DFT results

HfZr2TiN4 in P3m1, substitutional tantalum impurity at the zirconium site (Ta_Zr) (site 2 of 2), 1 in 8 by AM05 -> D(E) averaged from about 0.4 eV below to about 0.4 eV above E_F 0.310 states/eV per atom
VTaC2(100) surface in C2/m, 6.5 Å film by HSE06 -> calculated band-gap energy 0.00 eV